Calculated properties

[PBEsol+D3(BJ)] ordered Cd0.25Hg0.75Br2 (P-42m, No. 111): hole mass (harmonic mean over directions) = 0.722 m_e
[WC] ordered In0.5Al0.5Sb (P3m1, No. 156), (0001) in-plane biaxial strain of -1.5%, no out-of-plane cell relaxation: hole mass (harmonic mean over directions) = 0.108 m_e
[DFT-LDA] K4P2Zn (C2221, No. 20), +3% (001) biaxial strain (remark: doubtful): hole mass (harmonic mean over directions) = 1.365 m_e
[DFT-LDA] N8SiZr5 (R-3m, No. 166), at a pressure of 10 GPa (remark: doubtful): hole mass (harmonic mean over directions) = 0.580 m_e
[DFT (PBE)] MgO6Zn5 (R3, No. 146), -2% (0001) biaxial strain: hole mass (harmonic mean over directions) = 0.633 m_e
[DFT (PBE)] ordered Sn0.25Si0.75O2 (C2/m, No. 12), +1% (100) biaxial strain: hole mass (harmonic mean over directions) = 1.381 m_e, energy relative to the unstrained cell = 2.523 meV/atom, mean in-plane stress, positive in tension = 4.739 GPa
[DFT (PBEsol)] NbO4Y (Pmn21, No. 31) (remark: doubtful): hole mass (harmonic mean over directions) = 3.194 m_e
[DFT (PBEsol)] Cs2SiTe4 (P-1) (remark: doubtful): hole mass (harmonic mean over directions) = 0.559 m_e
[DFT (PBE)] AlInN4Sc2 (Pmmm, No. 47), at a pressure of 15 GPa: hole mass (harmonic mean over directions) = 0.436 m_e
[GLLB-SC] ordered Mg0.5Cd0.5S (R-3m, No. 166), -1.6% axial strain in the [11-20] direction: hole mass (harmonic mean over directions) = 0.833 m_e
[r2SCAN+D3(BJ)] SiO2 (P6222) (remark: doubtful): hole mass (harmonic mean over directions) = 2.740 m_e
[DFT (PBEsol)] As2NbO8Ta (Pm, No. 6): hole mass (harmonic mean over directions) = 2.023 m_e